{"formula": "Hf2N3V", "sg": "P2/m, monoclinic", "case": "under biaxial strain of +2.4% in the (001) plane, other dimensions fixed", "xc": "PBEsol", "density of states within about 0.4 eV of the Fermi level [states/eV per atom]": 0.423, "spin polarisation near the Fermi level [%]": 20.89, "largest spin moment on one atom [μB]": 1.455, "energy relative to the unstrained cell [meV/atom]": 21.51, "mean in-plane stress, positive in tension [GPa]": 13.40}
{"formula": "GeMgPSb", "sg": "R3m, rhombohedral", "xc": "PBE", "volume [Å³/atom]": 27.5}